Simulation summary

r2SCAN with HSE06 band edges predicts that a silicon dopant on an aluminum site in bismuth aluminum oxide Bi3Al5O12 (Ia-3d, no. 230) (on the 24d position, fractional coordinates 0.38, 0, 0.25) has a number of unpaired electrons in the +1 charge state of 0.00, a number of unpaired electrons in the 0 charge state of 1 and a number of unpaired electrons in the -1 charge state of 0.00.